First-principles data

We ran LDA on a MoSSe/MoSSe bilayer whose lower layer has its S side up and upper layer its S side down (Se-Mo-S then S-Mo-Se from the bottom), stacked midway between AbA BcB and AbA CaC (2 GPa pressure applied perpendicular to the layers, first letter is the lowest site, anion sites in capitals) (remark: not checked against measurements) and found that its enthalpy relative to AbA BcB stacking is 35.41 meV per unit cell and its interlayer distance between facing atomic planes is 2.790 Å.
We ran HSE06-D3(BJ) on r2SCAN+rVV10 geometries on a WSSe/WSSe bilayer whose lower layer has its Se side up and upper layer its Se side down (S-W-Se then Se-W-S from the bottom), stacked midway between AbA BcB and AbA CaC (4 GPa pressure applied perpendicular to the layers, first letter is the lowest site, anion sites in capitals) (remark: not checked against measurements; sensitive to the layer spacing, which this method didn't relax) and found that its enthalpy relative to AbA BcB stacking is 51.43 meV per unit cell.